{"formula": "Pt3Ag2Cu", "sg": "P-3m1", "xc": "HSE06", "C33 [GPa]": 273.5, "C44 [GPa]": 38.26, "Poisson's ratio (Voigt–Reuss–Hill average)": 0.344, "speed of sound (longitudinal, polycrystalline) [km/s]": 4.120, "polycrystalline shear wave velocity [km/s]": 2.010, "elastic Debye temperature θD [K]": 271.1}
{"formula": "LaSc2AlN4", "sg": "R3m", "xc": "PBEsol", "C33 [GPa]": 409.6, "C44 [GPa]": 103.0, "Poisson's ratio (Voigt–Reuss–Hill average)": 0.276, "speed of sound (longitudinal, polycrystalline) [km/s]": 7.571, "polycrystalline shear wave velocity [km/s]": 4.214, "elastic Debye temperature θD [K]": 612.0}
{"formula": "K2CaCdSb2", "sg": "P-4m2", "xc": "AM05", "C33 [GPa]": 32.74, "C44 [GPa]": 9.26, "Poisson's ratio (Voigt–Reuss–Hill average)": 0.252, "speed of sound (longitudinal, polycrystalline) [km/s]": 3.151, "polycrystalline shear wave velocity [km/s]": 1.814, "elastic Debye temperature θD [K]": 184.6}
{"formula": "Ti3C2N", "sg": "I4/mmm", "xc": "PBEsol", "C33 [GPa]": 590.1, "C44 [GPa]": 198.8, "intraband plasma frequency ωp (isotropic average) [eV]": 5.239, "bare in-plane plasma frequency ωp,ab [eV]": 5.197, "ħω_p,c [eV]": 5.320, "direction-averaged resistivity scaling figure of merit (ρ0λ) [10⁻¹⁶ Ω m²]": 11.59}
{"formula": "Zr6CSb", "sg": "R-3", "xc": "HSE06", "C33 [GPa]": 208.5, "C44 [GPa]": 59.10, "Poisson's ratio (Voigt–Reuss–Hill average)": 0.275, "speed of sound (longitudinal, polycrystalline) [km/s]": 5.420, "polycrystalline shear wave velocity [km/s]": 3.020, "elastic Debye temperature θD [K]": 363.7}
{"formula": "BaCaZn2In2", "sg": "P-3m1", "xc": "PBEsol", "C33 [GPa]": 61.46, "C44 [GPa]": 22.56, "Poisson's ratio (Voigt–Reuss–Hill average)": 0.215, "speed of sound (longitudinal, polycrystalline) [km/s]": 3.784, "polycrystalline shear wave velocity [km/s]": 2.280, "elastic Debye temperature θD [K]": 252.4}
{"formula": "Rh2AgZn3", "sg": "P4/mmm", "xc": "PBEsol", "C33 [GPa]": 224.9, "C44 [GPa]": 89.36, "intraband plasma frequency ωp (isotropic average) [eV]": 5.261, "bare in-plane plasma frequency ωp,ab [eV]": 5.599, "ħω_p,c [eV]": 4.511, "direction-averaged resistivity scaling figure of merit (ρ0λ) [10⁻¹⁶ Ω m²]": 14.08}
{"formula": "Nb2CrZn", "sg": "P4/mmm", "xc": "HSE06", "C33 [GPa]": 223.6, "C44 [GPa]": 52.53, "Poisson's ratio (Voigt–Reuss–Hill average)": 0.339, "speed of sound (longitudinal, polycrystalline) [km/s]": 5.695, "polycrystalline shear wave velocity [km/s]": 2.810, "elastic Debye temperature θD [K]": 377.7}
{"formula": "CaZnCuGe2", "sg": "I-4m2", "xc": "PBEsol", "C33 [GPa]": 162.5, "C44 [GPa]": 45.20, "intraband plasma frequency ωp (isotropic average) [eV]": 4.868, "bare in-plane plasma frequency ωp,ab [eV]": 5.184, "ħω_p,c [eV]": 4.164, "direction-averaged resistivity scaling figure of merit (ρ0λ) [10⁻¹⁶ Ω m²]": 19.07}
{"formula": "CuAu-ordered CuGaS2", "sg": "P-4m2", "lab value": "CuGaS2 (I-42d): Debye temperature = 356 K (T to 0 K limit)", "xc": "r²SCAN", "C33 [GPa]": 115.4, "C44 [GPa]": 54.45, "Poisson's ratio (Voigt–Reuss–Hill average)": 0.306, "speed of sound (longitudinal, polycrystalline) [km/s]": 5.593, "polycrystalline shear wave velocity [km/s]": 2.957, "elastic Debye temperature θD [K]": 371.7}
{"formula": "CuNi2InSb", "sg": "P3m1", "xc": "PBEsol", "C33 [GPa]": 214.6, "C44 [GPa]": 51.20, "intraband plasma frequency ωp (isotropic average) [eV]": 5.011, "bare in-plane plasma frequency ωp,ab [eV]": 5.626, "ħω_p,c [eV]": 3.469, "direction-averaged resistivity scaling figure of merit (ρ0λ) [10⁻¹⁶ Ω m²]": 13.14}
{"formula": "Sr3Cu2Mg2P4", "sg": "P-3m1", "xc": "PBEsol", "C33 [GPa]": 104.3, "C44 [GPa]": 46.79, "Poisson's ratio (Voigt–Reuss–Hill average)": 0.211, "speed of sound (longitudinal, polycrystalline) [km/s]": 5.657, "polycrystalline shear wave velocity [km/s]": 3.425, "elastic Debye temperature θD [K]": 407.4}
{"formula": "BaCaMg2In2", "sg": "P-3m1", "xc": "PBEsol", "C33 [GPa]": 46.86, "C44 [GPa]": 17.50, "intraband plasma frequency ωp (isotropic average) [eV]": 3.229, "bare in-plane plasma frequency ωp,ab [eV]": 3.311, "ħω_p,c [eV]": 3.061, "direction-averaged resistivity scaling figure of merit (ρ0λ) [10⁻¹⁶ Ω m²]": 23.95}
{"formula": "Zn5In2S8", "sg": "I-4m2", "xc": "PBEsol", "C33 [GPa]": 81.16, "C44 [GPa]": 38.45, "Poisson's ratio (Voigt–Reuss–Hill average)": 0.296, "speed of sound (longitudinal, polycrystalline) [km/s]": 4.717, "polycrystalline shear wave velocity [km/s]": 2.540, "elastic Debye temperature θD [K]": 305.5}
{"formula": "Sr2CaInC", "sg": "P4/mmm", "xc": "HSE06", "C33 [GPa]": 75.80, "C44 [GPa]": 13.84, "Poisson's ratio (Voigt–Reuss–Hill average)": 0.288, "speed of sound (longitudinal, polycrystalline) [km/s]": 3.891, "polycrystalline shear wave velocity [km/s]": 2.122, "elastic Debye temperature θD [K]": 224.6}
{"formula": "TaV2C2", "sg": "R-3m", "xc": "PBEsol", "C33 [GPa]": 445.3, "C44 [GPa]": 103.9, "intraband plasma frequency ωp (isotropic average) [eV]": 4.612, "bare in-plane plasma frequency ωp,ab [eV]": 4.559, "ħω_p,c [eV]": 4.715, "direction-averaged resistivity scaling figure of merit (ρ0λ) [10⁻¹⁶ Ω m²]": 10.26}